* PbPt6Sb (#123), +1.5% uniaxial strain along [110]: DFT-PBE atomic volume 17.3 Å³ per atom
* ordered SnSe1.5S0.5 (#166): DFT-r2SCAN atomic volume 26.3 Å³ per atom